Computed values

| formula | system | method | remark | mole fraction in the saturated vapor at a total pressure of 1 Torr |
|---|---|---|---|---|
| gaseous MgC18H40N2Si2 in the saturated vapor over solid Mg2(C9H20NSi)4 (C9H20NSi has SMILES C[Si](C)(C)[N-]C1CCCCC1) | P-1 phase, molecular solid, 1 formula unit in each primitive cell | PBE0-D4//rev-vdW-DF2 | the same calculation in rev-vdW-DF2 missed its lab check on differences between like compounds; melting and decomposition are ignored; this method overstates metal-organics' vapor pressures, on average over tenfold; a very soft mode may overstate the entropy and pressure | 0.40 |